Calculated properties

* gas-phase dissociation AlCl2(NHtBu) → AlCl2 + NHtBu: CCSD(T)//ωB97X-D3(BJ) (remark: not checked against measurements) bond cleavage energy at 0 K 4.36 eV
* the gas-phase dissociation SiPhCl3 → SiCl3 + Ph: CCSD(T)//ωB97X-D3(BJ) (remark: not checked against measurements) bond cleavage energy at 0 K 4.45 eV
* the gas-phase dissociation GaMe2(hmds) → GaMe2 + hmds, hmds: bis(trimethylsilyl)amido: PBE0-D3(BJ)//ωB97X-D3(BJ) (remark: not checked against measurements) bond cleavage energy at 0 K 4.00 eV
* the gas-phase dissociation RhCp(vtms)(CO) → RhCp(vtms) + CO, vtms: vinyltrimethylsilane: PBE0-D3(BJ)//ωB97X-D3(BJ) (remark: not checked against measurements) bond cleavage energy at 0 K 1.85 eV
* loss of NiPr2 from SeCl(NiPr2) to give SeCl in the gas phase: B2GP-PLYP-D3(BJ)//ωB97X-D3(BJ) (remark: not checked against measurements) bond cleavage energy at 0 K 2.38 eV
* loss of NiPr2 from AlCl(NiPr2) to give AlCl in the gas phase: CCSD(T)//ωB97X-D3(BJ) (remark: not checked against measurements) bond cleavage energy at 0 K 1.86 eV
* the gas-phase dissociation Nb(CF3)Cl4 → NbCl4 + CF3: ωB97M-V//ωB97X-D3(BJ) (remark: not checked against measurements) bond cleavage energy at 0 K 1.41 eV
* gas-phase dissociation PtHMe(cod) → PtMe(cod) + H, cod: 1,5-cyclooctadiene: r2SCAN-D4//ωB97X-D3(BJ) (remark: not checked against measurements) bond cleavage energy at 0 K 3.45 eV
* gas-phase dissociation RhH(chd) → Rh(chd) + H, chd: 1,3-cyclohexadiene: CCSD(T)//ωB97X-D3(BJ) (remark: not checked against measurements; some of this molecule's thresholds have a large triples correction) bond cleavage energy at 0 K 3.10 eV
* gas-phase dissociation FeCpH(CO) → FeH(CO) + Cp: CCSD(T)//ωB97X-D3(BJ) (remark: not checked against measurements; some of this molecule's thresholds have a large triples correction) bond cleavage energy at 0 K 3.55 eV
* the gas-phase dissociation SbH2(NEt2) → SbH2 + NEt2: r2SCAN-D4//ωB97X-D3(BJ) (remark: not checked against measurements) bond cleavage energy at 0 K 1.73 eV
* gas-phase dissociation YPhCl2 → YCl2 + Ph: CCSD(T)//ωB97X-D3(BJ) (remark: not checked against measurements) bond cleavage energy at 0 K 3.52 eV